First-principles data

Task: estimate the r2SCAN result for an aluminum substitutional on magnesium (Al_Mg) in Ga2MgNb in No. 123 (site fraction 1/8).
Answer: substitution energy -0.08 eV

Q: What does HSE06 give for Al2NbTa2(101) in No. 127 (12.4 Å thick film)?
A: The calculated electronic band gap is 0.00 eV.